Task: estimate the ωB97X-D3(BJ) result for the gas-phase protolysis NiCp2 + CH3CH2OH → Ni(CH3CH2O)Cp + CpH.
Answer: Ni-O distance (new bond, first product) 1.74 Å, Mayer bond order of the new Ni-O bond in the first product 0.98, Hirshfeld atomic charge of nickel in product 1 0.30 e, r_H–C (new bond in product 2) 1.11 Å and second-product Mayer bond order for the newly created H–C bond 0.92

Task: estimate the ωB97X-D3(BJ) result for the reactant complex of the gas-phase ligand exchange Ni(acac)2 + SiCl4 → Ni(acac)Cl + SiCl3OC(CH3)(CHC(CH3)(O)) (triplet; acac: acetylacetonate).
Answer: length of the Ni–O bond that is cleaved in the reaction 1.93 Å, Mayer bond index of the Ni-O bond that the reaction cleaves 1.01, length of the Si–Cl bond that is cleaved in the reaction 2.03 Å, Mayer bond index of the Si-Cl bond that the reaction cleaves 1.18, Ni–Cl distance (bond formed in the reaction) 2.87 Å and Ni-Cl Mayer bond order (bond formed by the reaction) 0.12